Task: estimate the PBEsol+DMFT result for ZrV2CrC4 in R3m.
Answer: largest lasting moment of a d shell in the paramagnet 0.681 μB, largest instantaneous moment of a d shell 2.002 μB and mass enhancement of the quasiparticles 1.400

Q: What does PBEsol+DMFT give for Co3Pt2Pd2Ni in #115?
A: The largest lasting moment of a d shell in the paramagnet is 1.779 μB and the largest instantaneous moment of a d shell is 1.969 μB.